First-principles data

| formula | symmetry | system | method | nearest-neighbor Mg-Te distance (charge state 0) [angstrom] | Δr(Mg) from the lattice site, q = 0 [angstrom] |
|---|---|---|---|---|---|
| alpha-germanium monotelluride | No. 160 | magnesium substituting for germanium (Mg$_\text{Ge}$) | HSE06 | 2.87 | 0.10 |